Simulation summary

formula	symmetry	method	energy of formation [eV per atom]
Fe7Al	Im-3m	r²SCAN	-0.1